Simulation summary

GGA-PBEsol gives the band of the torsion of OH bonded to Zr (one mode per cell) at the reacting site before the step Zr-O-H* + HfCl4 → Zr-O-HfCl3* + HCl (earlier: ZrCl4 binds at O-H and loses Cl as HCl, then H2O replaces the grafted group's Cl with OH, releasing HCl (three times)) on α-cristobalite SiO2(101) with 4.9 single silanols per nm² (1.6 nm² cell) (remark: such values missed their lab check in r2SCAN+rVV10; less sure, as it couples to atoms that were held) a harmonic wavenumber of 412 cm-1.